First-principles data

Within r²SCAN, La2Ir2Al (#15) (remark: metallic, and in good metals electrons carry most of the heat) is found to have a bulk-to-shear modulus ratio of 3.97, a longitudinal elastic wave velocity (v_l) of 3.70 km/s, a S-wave velocity V_S of 1.61 km/s, an average speed of sound of 1.82 km/s, a Debye temp. of 192 K and a κ_L,min of 0.48 W/mK.
Pu2Pd2In (#127) was studied in r²SCAN (remark: metallic, and in good metals electrons carry most of the heat), where its bulk-to-shear modulus ratio equals 2.67, its longitudinal elastic wave velocity (v_l) equals 3.26 km/s, its S-wave velocity V_S equals 1.63 km/s, its average speed of sound equals 1.83 km/s, its Debye temp. equals 192 K and its κ_L,min equals 0.45 W/mK.
Within r²SCAN, RuRh5Pt2 (I4/mmm) (remark: metallic, and in good metals electrons carry most of the heat) is found to have a bulk-to-shear modulus ratio of 1.92, a longitudinal elastic wave velocity (v_l) of 5.71 km/s, a S-wave velocity V_S of 3.17 km/s, an average speed of sound of 3.53 km/s, a Debye temp. of 435 K and a κ_L,min of 1.1 W/mK.
MgAu2Al2 (#59) was studied in r²SCAN (remark: metallic, and in good metals electrons carry most of the heat), where its bulk-to-shear modulus ratio equals 2.46, its longitudinal elastic wave velocity (v_l) equals 4.29 km/s, its S-wave velocity V_S equals 2.20 km/s, its average speed of sound equals 2.47 km/s, its Debye temp. equals 280 K and its κ_L,min equals 0.70 W/mK.
BaWTeO5F2 (P21/c) was studied in r²SCAN, where its bulk-to-shear modulus ratio equals 2.04, its longitudinal elastic wave velocity (v_l) equals 3.45 km/s, its S-wave velocity V_S equals 1.88 km/s, its average speed of sound equals 2.10 km/s, its Debye temp. equals 252 K and its κ_L,min equals 0.65 W/mK.
Sc5Au4In (#123) was studied in r²SCAN (remark: metallic, and in good metals electrons carry most of the heat), where its bulk-to-shear modulus ratio equals 2.63, its longitudinal elastic wave velocity (v_l) equals 4.08 km/s, its S-wave velocity V_S equals 2.05 km/s, its average speed of sound equals 2.30 km/s, its Debye temp. equals 252 K and its κ_L,min equals 0.62 W/mK.
BaIr2Si9 (C2/c) was studied in r²SCAN, where its bulk-to-shear modulus ratio equals 1.51, its longitudinal elastic wave velocity (v_l) equals 6.32 km/s, its S-wave velocity V_S equals 3.74 km/s, its average speed of sound equals 4.15 km/s, its Debye temp. equals 477 K and its κ_L,min equals 1.1 W/mK.
CoU2O6 (#150) was studied in r2SCAN+U, where its bulk-to-shear modulus ratio equals 2.63, its longitudinal elastic wave velocity (v_l) equals 5.14 km/s, its S-wave velocity V_S equals 2.58 km/s, its average speed of sound equals 2.89 km/s, its Debye temp. equals 362 K and its κ_L,min equals 1.0 W/mK.
pyrargyrite (Ag3SbS3) (#161) was studied in r²SCAN, where its bulk-to-shear modulus ratio equals 4.36, its longitudinal elastic wave velocity (v_l) equals 2.65 km/s, its S-wave velocity V_S equals 1.11 km/s, its average speed of sound equals 1.25 km/s, its Debye temp. equals 132 K and its κ_L,min equals 0.34 W/mK.
Within r2SCAN+U, columbite-type NiV2O6 is found to have a bulk-to-shear modulus ratio of 2.25, a longitudinal elastic wave velocity (v_l) of 7.47 km/s, a S-wave velocity V_S of 3.95 km/s, an average speed of sound of 4.42 km/s, a Debye temp. of 613 K and a κ_L,min of 1.9 W/mK.
Y4GaTeS2 (#10) was studied in r²SCAN (remark: metallic, and in good metals electrons carry most of the heat), where its bulk-to-shear modulus ratio equals 1.72, its longitudinal elastic wave velocity (v_l) equals 4.99 km/s, its S-wave velocity V_S equals 2.86 km/s, its average speed of sound equals 3.17 km/s, its Debye temp. equals 326 K and its κ_L,min equals 0.71 W/mK.
C12H8O4Pb (C2/c) was studied in r2SCAN+rVV10, where its bulk-to-shear modulus ratio equals 2.35, its longitudinal elastic wave velocity (v_l) equals 3.59 km/s, its S-wave velocity V_S equals 1.87 km/s, its average speed of sound equals 2.09 km/s, its Debye temp. equals 286 K and its κ_L,min equals 0.86 W/mK.